crystal; theory; remark; result; experimental value
TiB on Ge(001); r²SCAN; -; specific interfacial energy 1.29 J/m²; -
Zr3Ir on Si(001); r²SCAN; -; specific interfacial energy -0.35 J/m²; -
P63mc AlN(10-10) on Pnma SrCaGe(100); r2SCAN+rVV10 with HSE06 band edges; -; "valence band lineup (AlN measured from SrCaGe) -3.17 eV; conduction band lineup (AlN measured from SrCaGe) 1.61 eV"; -
Nb3Ni/amorphous ZrO2 interface; r²SCAN; a learned potential made the glass; "separated-electrode WF 3.899 eV; unrelaxed W_sep 3.395 J/m²"; -
F-43m SiC(111)B on P63mc AlN(0001)A; r2SCAN+rVV10; this method missed its lab check; conduction band lineup (SiC measured from AlN) -2.32 eV; the interface of SiC with AlN (wurtzite): conduction band offset = 1.7 eV (AlN's edge is the higher, film, SiC is 4H polytype)
Fm-3m ZrN (100)/I4/mcm Fe2B (001); r2SCAN+rVV10; -; "work of separation W_sep 2.98 J/m²; minimum interfacial distance 1.54 angstrom; junction contact potential -3.34 eV"; -
Fm-3m Rb2Te (110)/F-43m InAs (110); r2SCAN+rVV10; -; "work of separation W_sep 0.52 J/m²; minimum interfacial distance 2.85 angstrom; interfacial dipole -1.84 eV"; -
crystalline MoNbC2/amorphous HfO2 interface; r²SCAN; a learned potential made the glass; "separated-electrode WF 3.888 eV; unrelaxed W_sep 1.422 J/m²"; -
Fm-3m Al(110) on R-3c AlF3(10-14); r2SCAN+rVV10 with HSE06 band edges; this method failed a lab check: a barrier's change between two metals on one substrate; "Ec − EF at the interface 2.75 eV; EF − Ev at the interface 8.00 eV"; -
Pnma Sb2Se3 (100) on a P4/nmm AgLaOS (102) substrate; r2SCAN+rVV10 with HSE06 band edges; -; "valence band lineup (Sb2Se3 measured from AgLaOS) 0.29 eV; conduction band lineup (Sb2Se3 measured from AgLaOS) -0.76 eV"; -
F-43m ZnTe (110) on a F-43m AlSb (110) substrate; r2SCAN+rVV10 with dielectric-dependent hybrid r2SCAN band edges; -; valence band lineup (ZnTe measured from AlSb) -0.47 eV; -
YTaO4 (010) (M′-fergusonite structure)–Ta (110) interface; r2SCAN+rVV10; this method failed a lab check: a work of adhesion's change between two substrates; "work of separation W_sep 1.72 J/m²; work of adhesion (limited to the metal's work of cohesion) 1.72 J/m²; contact angle θ 113 degrees"; -